Calculated properties

GGA-PBEsol gives GaYb(110) surface in Pm-3m, no. 221 (7.5 Å film) (remark: doubtful: two programs disagree under PBEsol) a N(E) within ~0.2 eV of EF of 0.643 states/eV per atom.
TASK gives GaZnPdRh(110) surface in P4mm, no. 99 (6.4 Å film) a work function Φ of 4.33 eV.
PET-OMAD-S (machine-learned potential) gives PbTe3 in P4/nmm, no. 129 (remark: without LO-TO splitting) a highest-frequency Γ mode without LO–TO splitting of 133 cm-1.
r²SCAN predicts that the point defect Ag_Te^{0} in SnZnAg2S2Te2 in Fmm2, no. 42 (32-atom cell, from the pure elements) has an E_form of 1.55 eV.